Computed values

When Bi2Te (P4/nmm) (at 2 GPa) is calculated with PBEsol+D3(BJ), the calculated energy band gap is 0.00 eV.
We ran HSE06@PBE on K₂TeO₃ (#147) (-4.5% biaxial (0001) strain at constant perpendicular cell length) and found that its calculated energy band gap is 4.67 eV.
We ran HSE06@PBE on BePbSSe (#156) and found that its calculated energy band gap is 0.95 eV.
Experiment gives Mg2Ge (Fm-3m) a band gap of 0.55 eV (cubic). We ran GW (G0W0@PBE) on antifluorite Mg₂Ge (#225) and found that its calculated energy band gap is 0.58 eV.
When LaY₂LuO₆ (#156) (+3% [0001] uniaxial strain) is calculated with HSE06@PBE, the calculated energy band gap is 5.91 eV.
We ran HSE06@PBE on alpha-NaAlO2 (R-3m) and found that its calculated energy band gap is 6.46 eV.
We ran PBE+D3(BJ) on Al₄NPAs₂ (#25) and found that its calculated energy band gap is 0.00 eV.
Experiment gives unstrained FeB (Pnma) a band gap of 0 eV (a metal, no gap). When β-FeB (#62) (+1.5% [010] uniaxial strain) is calculated with PBE, the calculated energy band gap is 0.00 eV.
When W₃VS₈ (#44) (+0.5% [100] uniaxial strain) is calculated with LDA, the calculated energy band gap is 0.00 eV.
When HfZrTaO₆ (#156) is calculated with PBEsol, the calculated energy band gap is 0.00 eV.
We ran PBE on Ni4Si3Ge (Pm) (-2.25% biaxial strain in the (001) plane, other dimensions held) and found that its calculated energy band gap is 0.00 eV.
As measured, unstrained Cu2O (Pn-3m) has a band gap of 2.1 eV (298 K). When cuprite Cu₂O (shear strain of +1.5% between the [001] and [110] directions) is calculated with HSE06, the calculated energy band gap is 1.94 eV.